With AM05, we obtain for Zr2AgAl (space group I4/mmm) (remark: without LO-TO splitting) a maximum zone-center phonon frequency (no LO-TO splitting) of 307 cm-1.